PaC [Fm-3m] (wavelength: 555, thickness: 200) was studied in DFT (PBEsol), where its least plasma energy over polarisations equals 6.21 eV, its ratio of the second-greatest to the greatest of the three principal plasma energies equals 1, its reflectance at 555 nm equals 39 %, its plasmonic quality −ε1/ε2 at 555 nm equals 0.00, its lightness L* equals 69.1 and its redness a* equals -1.